{"formula": "beta-silicon nitride", "sg": "P6_3/m", "case": "Ir_i, charge +1, spin 1, about S6 symmetry, nucleus: Ir with 6 N at 2.46 Å and 6 Si at 2.81 Å, part of the defect and with the most spin", "xc": "HSE06 hybrid DFT", "remark": "transition-metal guests' couplings missed their lab check; the orbital term is left out, and may be large; the isotropic part lacks core polarization; in a test radical the isotropic part was over 25% off the all-electron value", "anisotropic ¹⁹³Ir hyperfine constant b (A∥ = a + 2b) [MHz]": -7.51}
{"formula": "B4 zinc(II) oxide", "case": "Ir_Zn, charge +1, spin 1, about Cs symmetry, nucleus: Ir with 5 O at 2.01 to 2.14 Å, part of the defect and with the most spin", "xc": "r2SCAN on HSE06 geometries", "remark": "transition-metal guests' couplings missed their lab check; the orbital term is left out, and may be large; the isotropic part lacks core polarization; in a test radical the isotropic part was over 25% off the all-electron value", "anisotropic ¹⁹³Ir hyperfine constant b (A∥ = a + 2b) [MHz]": -18.8}